First-principles data

crystal & space group & system & theory & remark & result \\
\hline
NbCoCu$_{4}$ & #216 & under biaxial strain of +1.5% in the (001) plane & PBEsol & doubtful: the average over energy may be far from the value at the Fermi level itself, and can even change the other way & density of states within about 0.2 eV of the Fermi level 0.423 states/eV per atom \\
manganese(III) sulfide & #167 & under biaxial strain of -0.5% in the (0001) plane & r²SCAN & - & density of states within about 0.2 eV of the Fermi level 0.458 states/eV per atom; largest spin moment on one atom 2.895 μB \\
nickel diselenide & #166 & lattice parameters set to NiS$_{2}$ values & LDA & - & density of states within about 0.2 eV of the Fermi level 0.493 states/eV per atom; mean Fermi velocity 5.426 10⁵ m/s \\
HfPd & #129 & - & SCAN & - & density of states within about 0.2 eV of the Fermi level 0.826 states/eV per atom; mean Fermi velocity 2.792 10⁵ m/s \\
La$_{2}$FeAlS$_{6}$ & #225 & - & PBEsol & - & density of states within about 0.2 eV of the Fermi level 0.532 states/eV per atom; spin polarisation near the Fermi level -67.72 % \\
ordered Co$_{2}$TaSi$_{1.5}$Ge$_{0.5}$ & #38 & - & HSE06 & - & density of states within about 0.2 eV of the Fermi level 0.322 states/eV per atom \\
Sr3WSe6 & C2/m & - & PBEsol & - & density of states within about 0.2 eV of the Fermi level 0.233 states/eV per atom \\
Pd$_{6}$BBi$_{2}$ & #225 & - & HSE06 & - & density of states within about 0.2 eV of the Fermi level 0.330 states/eV per atom \\
Ni$_{2}$AuIn & #123 & under biaxial strain of +1.5% in the (100) plane & r²SCAN & - & density of states within about 0.2 eV of the Fermi level 0.318 states/eV per atom; mean Fermi velocity 3.771 10⁵ m/s; energy relative to the unstrained cell 3.965 meV/atom; mean in-plane stress, positive in tension 3.045 GPa \\
MgAuZn$_{2}$Ge & #107 & - & PBEsol+SOC & - & density of states within about 0.2 eV of the Fermi level 0.304 states/eV per atom \\
Ir4MgZnHf2 & I4/mmm & - & HSE06 & - & density of states within about 0.2 eV of the Fermi level 0.097 states/eV per atom \\
PdPtNi$_{2}$Ge$_{2}$ & #99 & - & SCAN+rVV10 & - & density of states within about 0.2 eV of the Fermi level 0.192 states/eV per atom \\
CrRuFeGa & F-43m & - & TM & - & density of states within about 0.2 eV of the Fermi level 0.869 states/eV per atom; mean Fermi velocity 1.584 10⁵ m/s; spin polarisation near the Fermi level 90.08 %; largest spin moment on one atom 1.417 μB \\
AlMo$_{5}$ & #65 & - & HSE06 & - & density of states within about 0.2 eV of the Fermi level 0.656 states/eV per atom \\
Ni$_{5}$Ag$_{2}$Sb & #139 & - & PBEsol+SOC & - & density of states within about 0.2 eV of the Fermi level 0.720 states/eV per atom \\
NiAs-type vanadium monosulfide & - & at 10 GPa & LDA & - & density of states within about 0.2 eV of the Fermi level 0.693 states/eV per atom; mean Fermi velocity 3.856 10⁵ m/s \\